Simulation summary

According to rVV10, CdBr2 in P3m1 (remark: without LO-TO splitting) has a top optical phonon of 174 cm⁻¹. At the PBEsol level, SnVGe2 in Pmc21 (on the lattice of SnSiGe2) (remark: without LO-TO splitting) shows a top optical phonon of 246 cm⁻¹.